amorphous In-Ga-Zn-O (In:Ga:Zn = 2:1:3), O atom (bonded to 1 In, 1 Ga and 2 Zn; 2.72 Å from the defect) at an O vacancy (charge +2; the missing O was bonded to 3 In and 1 Zn; nearest metals In at 2.2 Å, Zn at 2.4 Å, In at 2.4 Å, In at 2.5 Å and Zn at 2.8 Å) by r2SCAN meta-GGA (remark: not checked against measurements; a learned potential made the glass; without the cell's charged background, about 0.2 eV higher per unit of positive charge; with the core hole its sign may differ) → initial-state O 1s core-level binding energy shift relative to the O average in the defect-free film 0.85 eV, initial-state O 1s core-level binding energy shift relative to the same atom in the defect-free structure 0.41 eV
amorphous Ga-Zn-O with Ga:Zn = 5:1, O atom (bonded to 2 Ga and 1 Zn; 2.98 Å from the defect) at an O vacancy holding one H (charge +1; as H on metal; the missing O was bonded to 3 Ga; nearest metals Ga at 1.8 Å, Ga at 2.3 Å, Ga at 3.1 Å, Zn at 3.1 Å and Ga at 3.5 Å) by r2SCAN meta-GGA (remark: not checked against measurements; a learned potential made the glass; without the cell's charged background, about 0.2 eV higher per unit of positive charge; with the core hole its sign may differ) → initial-state O 1s core-level binding energy shift relative to the O average in the defect-free film 0.09 eV, initial-state O 1s core-level binding energy shift relative to the same atom in the defect-free structure 0.21 eV
amorphous In-Ga-O with In:Ga = 1:1, O atom (bonded to 1 In and 2 Ga; 2.74 Å from the defect) at interstitial H (charge -1; as a hydroxyl; nearest metals Ga at 2.4 Å, In at 2.5 Å, In at 2.6 Å, Ga at 2.6 Å and Ga at 2.8 Å) by r2SCAN meta-GGA (remark: not checked against measurements; a learned potential made the glass; it may ionize in a larger cell; metals trap two of the electrons, and in HSE06 such forms are almost never as stable as charge +1; includes a lasting rearrangement of the glass; without the cell's charged background, about 0.2 eV higher per unit of positive charge; with the core hole its sign may differ) → initial-state O 1s core-level binding energy shift relative to the O average in the defect-free film -0.62 eV, initial-state O 1s core-level binding energy shift relative to the same atom in the defect-free structure -0.37 eV
amorphous In-Ga-O with In:Ga = 1:2, O atom (bonded to 2 In and 1 Ga; 3.11 Å from the defect) at interstitial H (charge -1; as H on metal; nearest metals Ga at 1.6 Å, Ga at 1.8 Å, Ga at 2.9 Å, Ga at 3.1 Å and In at 3.2 Å) by r2SCAN meta-GGA (remark: not checked against measurements; a learned potential made the glass; usually not the lowest form at this charge; includes a lasting rearrangement of the glass; without the cell's charged background, about 0.2 eV higher per unit of positive charge; with the core hole its sign may differ) → initial-state O 1s core-level binding energy shift relative to the O average in the defect-free film -0.52 eV, initial-state O 1s core-level binding energy shift relative to the same atom in the defect-free structure -0.01 eV
amorphous InGaZnO<sub>4</sub> cooled from the melt at 3 K/ps, O atom (bonded to 1 In and 2 Ga; 3.50 Å from the defect) at an O vacancy holding one H (charge -1; as H on metal; the missing O was bonded to 1 In, 1 Ga and 1 Zn; nearest metals Ga at 1.6 Å, In at 1.9 Å, Zn at 1.9 Å, Ga at 3.2 Å and In at 3.5 Å) by r2SCAN meta-GGA (remark: not checked against measurements; a learned potential made the glass; metals trap two of the electrons, and in HSE06 such forms are almost never as stable as charge +1; includes a lasting rearrangement of the glass; without the cell's charged background, about 0.2 eV higher per unit of positive charge; with the core hole its sign may differ) → initial-state O 1s core-level binding energy shift relative to the O average in the defect-free film 0.57 eV, initial-state O 1s core-level binding energy shift relative to the same atom in the defect-free structure -0.04 eV
amorphous In-Ga-O with In:Ga = 1:5, O atom (bonded to 3 Ga; 3.88 Å from the defect) at interstitial H (charge +1; as a hydroxyl; nearest metals Ga at 2.3 Å, Ga at 2.6 Å, Ga at 2.8 Å, Ga at 2.8 Å and Ga at 2.8 Å) by r2SCAN meta-GGA (remark: not checked against measurements; a learned potential made the glass; without the cell's charged background, about 0.2 eV higher per unit of positive charge; with the core hole its sign may differ) → initial-state O 1s core-level binding energy shift relative to the O average in the defect-free film 0.48 eV, initial-state O 1s core-level binding energy shift relative to the same atom in the defect-free structure 0.08 eV
Ga<sub>2</sub>O<sub>3</sub> in the amorphous state, O atom (bonded to 3 Ga; 3.89 Å from the defect) at an O vacancy holding one H (charge -1; as H on metal; the missing O was bonded to 3 Ga; nearest metals Ga at 1.5 Å, Ga at 1.7 Å, Ga at 2.0 Å, Ga at 3.1 Å and Ga at 3.3 Å) by r2SCAN meta-GGA (remark: not checked against measurements; a learned potential made the glass; metals trap two of the electrons; without the cell's charged background, about 0.2 eV higher per unit of positive charge; with the core hole its sign may differ) → initial-state O 1s core-level binding energy shift relative to the O average in the defect-free film 0.10 eV, initial-state O 1s core-level binding energy shift relative to the same atom in the defect-free structure -0.02 eV
amorphous In-Zn-O with In:Zn = 5:1, O atom (neighbours Zn at 2.11 Å (which has 5 O), Zn at 2.16 Å (4 O), In at 2.17 Å (5 O), In at 2.18 Å (3 O); 2.62 Å from the defect) at an O vacancy (charge 0; the missing O was bonded to 2 In and 1 Zn; nearest metals In at 1.2 Å, In at 2.1 Å, Zn at 2.2 Å, Zn at 3.1 Å and In at 3.4 Å) by r2SCAN meta-GGA (remark: not checked against measurements; a learned potential made the glass; with the core hole its sign may differ) → initial-state O 1s core-level binding energy shift relative to the O average in the defect-free film 0.09 eV, initial-state O 1s core-level binding energy shift relative to the same atom in the defect-free structure 0.41 eV
amorphous In-Zn-O with In:Zn = 2:1, O atom (bonded to 2 In and 2 Zn; 3.91 Å from the defect) at interstitial H (charge +1; as a hydroxyl; nearest metals Zn at 2.4 Å, In at 2.6 Å, In at 2.8 Å, In at 2.9 Å and In at 3.0 Å) by r2SCAN meta-GGA (remark: not checked against measurements; a learned potential made the glass; the structure isn't a minimum in HSE06; without the cell's charged background, about 0.2 eV higher per unit of positive charge; with the core hole its sign may differ) → initial-state O 1s core-level binding energy shift relative to the O average in the defect-free film 0.55 eV, initial-state O 1s core-level binding energy shift relative to the same atom in the defect-free structure 0.00 eV
amorphous In-Ga-Zn-O (In:Ga:Zn = 1:4:1), O atom (bonded to 2 In and 1 Ga; to 1 In and 2 Ga without the defect; 3.27 Å from the defect) at interstitial H (charge -1; as H on metal; nearest metals In at 1.8 Å, In at 3.0 Å, Ga at 3.1 Å, Ga at 3.2 Å and Ga at 3.2 Å) by r2SCAN meta-GGA (remark: not checked against measurements; a learned potential made the glass; usually not the lowest form at this charge; includes a lasting rearrangement of the glass; without the cell's charged background, about 0.2 eV higher per unit of positive charge; with the core hole its sign may differ) → initial-state O 1s core-level binding energy shift relative to the O average in the defect-free film 0.27 eV, initial-state O 1s core-level binding energy shift relative to the same atom in the defect-free structure -0.61 eV